With PBEsol, we obtain for Pca2₁ Hf₀.₅Zr₀.₅O₂ with 9.38% Ce on the cation sites (zero stress, single Zr₁₅Hf₁₄Ce₃O₆₄ SQS, homogeneous polarization switching via Pbcm, O ions crossing the cation planes) (remark: not checked against measurements) a switching barrier of 148.4 meV per formula unit, an energy of the reversed state relative to the start, with the dopants left in place of 0.1 meV per formula unit and a spontaneous polarization (half the charge switched along c) of 70.0 μC/cm².

Calculations on wurtzite-type ZnO with magnesium substituted on 66.7% of the cation sites (zero external stress, single Mg₃₂Zn₁₆O₄₈ SQS cell, lowest-lying free (unconstrained) switching path found, 48-f.u. cell) with HSE06 on r2SCAN+rVV10 geometries (remark: not checked against measurements; the path passes a structure below both polar states; its saddle is one of uniform reversal) yield a switching barrier of 27.6 meV per formula unit.

With r2SCAN+rVV10, we obtain for polar orthorhombic (Pca21) Hf0.5Zr0.5O2 with Ce on 6.25% of the cation sites ((001) film at -3% biaxial strain, one quasi-random Hf15Zr15Ce2O64 cell, uniform polarization reversal with oxygen crossing the cation planes, through Pbcm) (remark: not checked against measurements) a switching barrier of 105.4 meV per formula unit, an energy of the reversed state relative to the start, with the dopants left in place of -0.5 meV per formula unit and a spontaneous polarization (half the charge switched along c) of 67.0 μC/cm².

Calculations on polar orthorhombic (Pca21) Hf0.5Zr0.5O2 with Y on 6.25% of the cation sites and compensating vacancies on 1.56% of the O sites ((001) film at +1% biaxial strain, one quasi-random Hf15Zr15Y2O63 cell, uniform polarization reversal with the polar and spacer layers swapping roles) with r²SCAN (remark: not checked against measurements) yield a switching barrier of 25.5 meV per formula unit, an energy of the reversed state relative to the start, with the dopants left in place of 12.3 meV per formula unit and a spontaneous polarization (half the charge switched along c) of 42.9 μC/cm².